First-principles data

compound, space group, case, functional, remark, result
beta-Li₃PO₄, -, manganese at the lithium position (Mn_Li), HSE, -, trap level Et − Ev (2+/+) 0.78 eV; trap depth Ec − Et (2+/+) 7.23 eV; trap level Et − Ev (+/-) 6.20 eV; trap depth Ec − Et (+/-) 1.81 eV; trap level Et − Ev (-/2-) 7.82 eV; trap depth Ec − Et (-/2-) 0.19 eV
tetragonal BiOCl, -, oxygen-on-chlorine antisite (O_Cl), DD-RSH-CAM, -, trap level Et − Ev (0/-) 1.71 eV; trap depth Ec − Et (0/-) 2.35 eV
BaAs₂O₆, C2/c, interstitial hydrogen atom (Hᵢ), HSE, -, trap level Et − Ev (+/-) 3.48 eV; trap depth Ec − Et (+/-) 1.52 eV
half-Heusler TaRuSb, -, nitrogen at the antimony position (N_Sb), r2SCAN with HSE06 band edges, further charges may be stable, trap level Et − Ev (-/2-) 0.85 eV; trap depth Ec − Et (-/2-) 0.44 eV; trap level Et − Ev (2-/3-) 1.03 eV; trap depth Ec − Et (2-/3-) 0.26 eV; trap level Et − Ev (3-/4-) 1.16 eV; trap depth Ec − Et (3-/4-) 0.14 eV
fergusonite LaNbO₄, -, interstitial hydrogen atom (Hᵢ), HSE, -, trap level Et − Ev (+/-) 4.06 eV; trap depth Ec − Et (+/-) 1.31 eV
wolframite-type ScNbO4, P2/c, Mg on Sc's site, HSE, further charges may be stable, trap level Et − Ev (3+/+) 0.90 eV; trap depth Ec − Et (3+/+) 4.31 eV; trap level Et − Ev (+/-) 0.99 eV; trap depth Ec − Et (+/-) 4.22 eV
Ba₂TiS₄, Pnma, titanium self-interstitial (Tiᵢ), r2SCAN+rVV10 with HSE06 band edges, "From another starting structure this defect rearranged the whole cell, so a lower form exists, its energies are upper limits, and its levels may be wrong", trap level Et − Ev (+/-) 2.52 eV; trap depth Ec − Et (+/-) 0.44 eV
ScInTe₃, Cmc2₁, "indium-on-tellurium antisite (In_Te), 4a site at (0, 0.06, 0.75)", r2SCAN+rVV10 with HSE06 band edges, further charges may be stable, trap level Et − Ev (3+/+) 0.01 eV; trap depth Ec − Et (3+/+) 1.15 eV; trap level Et − Ev (+/-) 0.70 eV; trap depth Ec − Et (+/-) 0.46 eV
AlSiP, P3m1, "sulfur at the phosphorus position (S_P), on the 1b lattice site, (x, y, z) = (1/3, 2/3, 0.09)", DD-RSH-CAM, -, trap level Et − Ev (+/0) 1.68 eV; trap depth Ec − Et (+/0) 0.04 eV
HfGeO4, I41/a, Al on Ge's site, r2SCAN with HSE06 band edges, -, trap level Et − Ev (0/-) 1.16 eV; trap depth Ec − Et (0/-) 5.05 eV
Ca₄GeN₄, P2₁/c, nitrogen self-interstitial (Nᵢ), HSE, further charges may be stable, trap level Et − Ev (3+/2+) 0.25 eV; trap depth Ec − Et (3+/2+) 2.20 eV; trap level Et − Ev (2+/+) 0.34 eV; trap depth Ec − Et (2+/+) 2.11 eV; trap level Et − Ev (+/0) 1.30 eV; trap depth Ec − Et (+/0) 1.16 eV
anatase TiO2, I41/amd, Mg on Ti's site, r²SCAN, the host may rearrange around Mg_Ti(+1), trap level Et − Ev (+/0) 0.10 eV